| crystal | space group | case | functional | remark | result |
|---|---|---|---|---|---|
| Ir2Zn2B | P4/mbm | (100) surface, 8.5 Å film | r2SCAN | doubtful | density of states within about 0.2 eV of the Fermi level 0.391 states/eV per atom |
| Nb2CoNi3 | P63/mmc | Fe substituting for Co, 1 in 6 | r2SCAN | - | lattice constant a 4.785 Å; lattice constant c 7.824 Å; mean distance from the doped site to its 6 nearest neighbours 2.392 Å; change in volume per atom 1.226 % |
| La2Au3Ga5 | P-4m2 | neutral vacant Ga site (VGa) (site 2 of 4), 30-atom host supercell | r2SCAN | - | density of states within about 0.4 eV of the Fermi level 0.453 states/eV per atom |
| Nb6Co2BiSb | Pm | - | r2SCAN+rVV10 | - | density of states within about 0.4 eV of the Fermi level 0.708 states/eV per atom; energy of mixing from Nb3CoBi and Nb3CoSb in the P21/m structure 2.309 meV/atom |